Calculated properties

Crystal & Space group & System & Functional & Os Mössbauer isomer shift with respect to the ¹⁸⁹Ir source [mm/s] & Os quadrupole coupling constant [mm/s] & V$_{zz}$ at the Os nucleus [×10²¹ V/m²] & η$_Q$(Os) \\
\hline
Os$_2$YSi$_2$ & No. 139 & 189Os Mössbauer parameters & r2SCAN meta-GGA & 0.18 & 13.08 & 18.4 & 0.00 \\
Os$_2$USi$_2$ & No. 139 & 189Os Mössbauer parameters & r2SCAN meta-GGA & 0.00 & 5.54 & 7.78 & 0.18 \\
OsMo$_2$B$_2$ & No. 58 & 189Os Mössbauer parameters & r2SCAN meta-GGA & -0.23 & 12.48 & 17.5 & 0.66 \\
Be$_3$Os$_2$Fe & No. 194 & 189Os Mössbauer parameters & r2SCAN meta-GGA & -0.24 & 4.84 & 6.80 & 0.00 \\